DFT results

We ran DFT-r2SCAN on La2Mg15Ag2 [R-3m] and found that its plasma frequency is 2.90 eV, its rms Fermi velocity is 3.73 ×10⁵ m/s, its resistivity times mean free path is 24.2 ×10⁻¹⁶ Ω m², its lowest plasma frequency is 2.55 eV, its highest plasma frequency is 3.49 eV and its resistivity times mean free path along best axis is 17.1 ×10⁻¹⁶ Ω m². When V6RhAu [Pm-3] is calculated with DFT-r2SCAN, the plasma frequency is 2.48 eV, the rms Fermi velocity is 1.73 ×10⁵ m/s and the resistivity times mean free path is 15.4 ×10⁻¹⁶ Ω m².